* alpha-Al2O3, Ga substituting for Al next to Y substituting for Al, energetically preferred configuration in each charge state: DD-r2SCAN (remark: the supercell may bias an open shell's anisotropy; not checked against measurements) formation energy shift per percent of tensile biaxial (001) strain, q = +1, at EF = EV -470 meV/%, dE_f/dε for uniaxial stress ∥ [100] (ε > 0 in tension, q = +1, EF = E_VBM, min. over orientations) -189 meV/%, upper limit over orientations of the formation energy vs. tensile strain slope, uniaxial stress along [100], charge +1, Fermi energy at the valence band edge -139 meV/%
* beta-Ga2O3, Ca substituting for Ga next to Fe substituting for Ga, energetically preferred configuration in each charge state: HSE06 (remark: the supercell may bias an open shell's anisotropy; not checked against measurements) formation energy sensitivity to equibiaxial tensile strain in the (001) plane for the defect with charge 0, ∂E_form/∂ε -223 meV/%, ∂E_form/∂ε for [100] uniaxial loading with free lateral relaxation, tensile strain positive, charge 0 -81 meV/%
* HfSiO4 (I41/amd), Fe on Hf's site, in its lowest form at each charge: DD-r2SCAN (remark: the spin is unsure; the supercell may bias an open shell's anisotropy; not checked against measurements) formation energy sensitivity to equibiaxial tensile strain in the (001) plane for the defect with charge 0, ∂E_form/∂ε 100 meV/%, dE_f/dε for uniaxial stress ∥ [100] (ε > 0 in tension, q = 0, min. over orientations) 28 meV/%, dE_f/dε for uniaxial stress ∥ [100] (ε > 0 in tension, q = 0, max. over orientations) 67 meV/%
* monoclinic ZrO2, N substituting for O next to N substituting for O, energetically preferred configuration in each charge state: HSE06 (remark: the supercell may bias an open shell's anisotropy; not checked against measurements) formation energy shift per percent of tensile biaxial (001) strain, q = +3, at EF = EV 10 meV/%, first derivative of the defect formation energy with respect to tensile strain, [100] uniaxial stress, q = +3, Fermi level pinned at the top of the valence band 33 meV/%
* monoclinic HfO2 (P21/c), C on O's site next to Lu on Hf's site, in its lowest form at each charge: r2SCAN (remark: the supercell may bias an open shell's anisotropy; not checked against measurements) formation energy sensitivity to equibiaxial tensile strain in the (001) plane for the defect with charge 0, ∂E_form/∂ε -206 meV/%, ∂E_form/∂ε for [100] uniaxial loading with free lateral relaxation, tensile strain positive, charge 0 -97 meV/%
* β-Si3N4 (P63/m), Al substituting for Si next to C substituting for Si, energetically preferred configuration in each charge state: r2SCAN (remark: the pair may not be bound; the supercell may bias an open shell's anisotropy; not checked against measurements) formation energy shift per percent of tensile biaxial (001) strain, q = -2, at EF = EV 122 meV/%, dE_f/dε for uniaxial stress ∥ [100] (ε > 0 in tension, q = -2, EF = E_VBM, min. over orientations) 0 meV/%, upper limit over orientations of the formation energy vs. tensile strain slope, uniaxial stress along [100], charge -2, Fermi energy at the valence band edge 76 meV/%
* rhombohedral perovskite AlLaO3, Hf substituting for Al next to a missing O atom, energetically preferred configuration in each charge state: HSE06 (remark: rough, as the host's stress is far from linear; the supercell may bias an open shell's anisotropy; not checked against measurements) formation energy shift per percent of tensile biaxial (001) strain, q = -1, at EF = EV -255 meV/%, dE_f/dε for uniaxial stress ∥ [100] (ε > 0 in tension, q = -1, EF = E_VBM, min. over orientations) -63 meV/%, upper limit over orientations of the formation energy vs. tensile strain slope, uniaxial stress along [100], charge -1, Fermi energy at the valence band edge -52 meV/%
* rutile GeO2 (P42/mnm), Tc substituting for Ge, energetically preferred configuration in each charge state: DD-r2SCAN (remark: the supercell may bias an open shell's anisotropy; not checked against measurements) formation energy shift per percent of tensile biaxial (001) strain, q = +2, at EF = EV -75 meV/%, first derivative of the defect formation energy with respect to tensile strain, [100] uniaxial stress, q = +2, Fermi level pinned at the top of the valence band -20 meV/%
* cubic Y2O3 (Ia-3), vanadium (V, which isn't a vacancy) on Y's site, in its lowest form at each charge: HSE06 (remark: the supercell may bias an open shell's anisotropy; not checked against measurements) formation energy sensitivity to equibiaxial tensile strain in the (001) plane for the defect with charge 0, ∂E_form/∂ε 116 meV/%, dE_f/dε for uniaxial stress ∥ [110] (ε > 0 in tension, q = 0, min. over orientations) 34 meV/%, dE_f/dε for uniaxial stress ∥ [110] (ε > 0 in tension, q = 0, max. over orientations) 59 meV/%
* cuprite (Cu2O), Cl substituting for O next to Mg substituting for Cu, energetically preferred configuration in each charge state: r2SCAN (remark: the supercell may bias an open shell's anisotropy; not checked against measurements) min. slope of formation energy vs. (001) biaxial tensile strain across orientational variants of the defect, q = -1, EF = VBM -81 meV/%, largest (most positive) strain derivative of the formation energy among defect orientations, (001) biaxial tension, charge state -1, Fermi level at the valence band maximum 100 meV/%, dE_f/dε for uniaxial stress ∥ [110] (ε > 0 in tension, q = -1, EF = E_VBM, min. over orientations) -17 meV/%, upper limit over orientations of the formation energy vs. tensile strain slope, uniaxial stress along [110], charge -1, Fermi energy at the valence band edge 32 meV/%
* bixbyite In2O3 (Ia-3), Mo substituting for In next to N substituting for O, energetically preferred configuration in each charge state: HSE06 (remark: the supercell may bias an open shell's anisotropy; not checked against measurements) min. slope of formation energy vs. (001) biaxial tensile strain across orientational variants of the defect, q = +1, EF = VBM 22 meV/%, largest (most positive) strain derivative of the formation energy among defect orientations, (001) biaxial tension, charge state +1, Fermi level at the valence band maximum 55 meV/%, dE_f/dε for uniaxial stress ∥ [110] (ε > 0 in tension, q = +1, EF = E_VBM, min. over orientations) -1 meV/%, upper limit over orientations of the formation energy vs. tensile strain slope, uniaxial stress along [110], charge +1, Fermi energy at the valence band edge 26 meV/%
* MgO, Ga substituting for Mg next to Ti substituting for Mg, energetically preferred configuration in each charge state: r2SCAN (remark: the supercell may bias an open shell's anisotropy; not checked against measurements) min. slope of formation energy vs. (001) biaxial tensile strain across orientational variants of the defect, q = -1, EF = VBM -236 meV/%, largest (most positive) strain derivative of the formation energy among defect orientations, (001) biaxial tension, charge state -1, Fermi level at the valence band maximum -204 meV/%, dE_f/dε for uniaxial stress ∥ [110] (ε > 0 in tension, q = -1, EF = E_VBM, min. over orientations) -150 meV/%, upper limit over orientations of the formation energy vs. tensile strain slope, uniaxial stress along [110], charge -1, Fermi energy at the valence band edge -44 meV/%
* rutile SnO2, Sc substituting for Sn, energetically preferred configuration in each charge state: DD-r2SCAN (remark: the supercell may bias an open shell's anisotropy; not checked against measurements) formation energy sensitivity to equibiaxial tensile strain in the (001) plane for the defect with charge 0, ∂E_form/∂ε -65 meV/%, ∂E_form/∂ε for [100] uniaxial loading with free lateral relaxation, tensile strain positive, charge 0 -13 meV/%
* Si2N2O (Cmc21), Al on Si's site next to B on Si's site, in its lowest form at each charge: DD-r2SCAN (remark: the supercell may bias an open shell's anisotropy; not checked against measurements) formation energy shift per percent of tensile biaxial (001) strain, q = +1, at EF = EV 119 meV/%, first derivative of the defect formation energy with respect to tensile strain, [100] uniaxial stress, q = +1, Fermi level pinned at the top of the valence band 56 meV/%